At the GFN1-xTB (tight binding) level, Pd2Cu13 (P-1) (+3% biaxial strain in the (001) plane) shows an elastic strain energy of 4.948 meV per atom and a ⟨σ∥⟩ (tension positive) of 1.767 GPa.
At the DFT-r2SCAN level, MnGe4S5 (I4) (remark: not the ground state) shows a total magnetic moment per atom of 0.5 Bohr magnetons per atom.